Computed values

Compound  Space group  System  Method  Result
ordered Mg0.75Hg0.25S0.25Se0.75  Pm  -  PET-OMAD-S (machine-learned potential)  lowest zone-centre optic mode frequency (negative when imaginary) 20.03 cm-1
C12H30I4N2  C2/m  under 1.5 GPa pressure  r2SCAN  lowest zone-centre optic mode frequency (negative when imaginary) 25.86 cm-1; average electronic part of the relative permittivity 3.546; static refractive index n(0) averaged over directions 1.883
Al6CuCo5  Cmmm  -  SevenNet-0 (machine-learned potential)  lowest zone-centre optic mode frequency (negative when imaginary) 85.20 cm-1
rock salt TaC  -  (001) plane strained biaxially by +1.6%  r2SCAN  lowest zone-centre optic mode frequency (negative when imaginary) 481.1 cm-1
Pd8Co3  C2/m  -  SevenNet-l3i5 (machine-learned potential)  lowest zone-centre optic mode frequency (negative when imaginary) 69.65 cm-1
Ni6Pd4Co3Fe  Pm  -  SevenNet-l3i5 (machine-learned potential)  lowest zone-centre optic mode frequency (negative when imaginary) 46.67 cm-1
TiTe3  P4/mmm  -  MACE-MPA-0 (machine-learned potential)  lowest zone-centre optic mode frequency (negative when imaginary) 39.07 cm-1
IrTa4  I4/m  -  PBEsol  lowest zone-centre optic mode frequency (negative when imaginary) 106.5 cm-1
Nb2Mn3Co  R-3m  -  MACE-MPA-0 (machine-learned potential)  lowest zone-centre optic mode frequency (negative when imaginary) 41.71 cm-1
LaGeTe3  P-31m  -  MACE-MPA-0+D3(BJ) (machine-learned potential)  lowest zone-centre optic mode frequency (negative when imaginary) 19.86 cm-1
PbCaK2Cl6  Fm-3m  -  MACE-MPA-0 (machine-learned potential)  lowest zone-centre optic mode frequency (negative when imaginary) -63.02 cm-1
CoNi2Ga  P4/mmm  -1% biaxial strain in the (001) plane  r2SCAN  lowest zone-centre optic mode frequency (negative when imaginary) 170.4 cm-1